formula & space group & method & remark & energy of mixing from RbTlAu2I4 and RbTlCu2I4 in the I222 structure [meV/atom] \\
\hline
RbTlCuAuI$_4$ & No. 5 & SevenNet-0 (machine-learned potential) & doubtful: the cell and its end members may not have kept one structure & -2.650 \\